DFT results

At the MACE-MPA-0 (machine-learned potential) level, Li<sub>2</sub>NbBiO<sub>6</sub> (R-3, No. 148) shows an energy of formation of -1.97 eV per atom. At the DFT-PBE level, CsRbGe<sub>2</sub>Cl<sub>6</sub> (Pm, No. 6) ([100] axis strained uniaxially by +1.6%) shows a volume of 36.2 Å³ per atom. According to DFT-PBE, MgZn<sub>2</sub>O<sub>3</sub> (P3m1, No. 156) ((10-10)-plane biaxial strain: -4.5%) has a hole mass (harmonic mean over directions) of 0.786 m_e, an energy relative to the unstrained cell of 27.40 meV/atom and a mean in-plane stress, positive in tension of -7.569 GPa. At the DFT-PBEsol level, TaNbAsP (Imm2, No. 44) ((010)-plane biaxial strain: -1.2%) shows a density of states within about 0.2 eV of the Fermi level of 0.145 states/eV per atom, an energy relative to the unstrained cell of 4.323 meV/atom and a mean in-plane stress, positive in tension of -3.492 GPa. At the DFT-PBEsol level, InAlPAs (R3m, No. 160) ((10-10)-plane biaxial strain: -1%) shows a calculated smallest direct gap of 0.777 eV. At the DFT-HSE06 level, MgZn<sub>7</sub>S<sub>6</sub>Se<sub>2</sub> (P3m1, No. 156) (+3% (0001) biaxial strain, out-of-plane dimension fixed) shows a calculated band gap of 2.62 eV. According to DFT-r2SCAN, Ga<sub>2</sub>B<sub>3</sub>P<sub>5</sub> (Imm2, No. 44) (+2.4% strain along the [001] axis, no transverse cell relaxation) has a calculated smallest direct gap of 1.072 eV. According to MACE-MPA-0+D3(BJ) (machine-learned potential), CuAu-ordered GaAlN<sub>2</sub> (P-4m2, No. 115) ((001)-plane biaxial strain: +1%) (remark: without LO-TO splitting) has a top optical phonon of 698 cm⁻¹.